{"compound": "Li-Nb-Co-Al compound LiNbCoAl", "space_group": "P4/nmm", "method": "r2SCAN", "remark": "doubtful: a missing or small moment may come from starting with too little spin, or none", "energy relative to the F-43m ordering [meV/atom]": 253.2}
{"compound": "Li2MgI4 (lithium magnesium iodide)", "space_group": "P2/m", "method": "PBEsol", "cell volume per atom [Å³ per atom]": 29}